Pd8SnSb2 [C2/m, no. 12] by DFT (r2SCAN) → imaginary dielectric function ε2 (interband only) at 0.5 eV 69, imaginary dielectric function ε2 (interband only) at 0.75 eV 38, imaginary dielectric function ε2 (interband only) at 1 eV 29, imaginary dielectric function ε2 (interband only) at 1.25 eV 30, imaginary dielectric function ε2 (interband only) at 1.5 eV 23, imaginary dielectric function ε2 (interband only) at 2 eV 17
trirutile Al2TeO6 by DFT (r2SCAN) → modulus of elasticity in shear 147 GPa, Young's modulus E 362 GPa, transverse contraction ratio 0.23, density 5.32 g/cc, bulk modulus 225 GPa, universal anisotropy factor AU 0.76